DFT results

When PtRhCo₂ (Cmcm, no. 63) is calculated with r2SCAN meta-GGA, the V/N is 12.9 Å^3/atom.

When SnPd₆Y (Fm3̄m, no. 225) is calculated with r2SCAN meta-GGA, the V/N is 16.5 Å^3/atom.